First-principles data

| formula | space group | system | method | result |
|---|---|---|---|---|
| RbK2I3 | Immm, orthorhombic | - | vdW-DF3-opt1 | volume 43.6 Å³/atom |
| Ba2CdAsBi | Cmc2_1, orthorhombic | (1 1 0) surface plane, 9.1 Å thick | DFT-HSE06 | surface energy 0.60 J/m2 |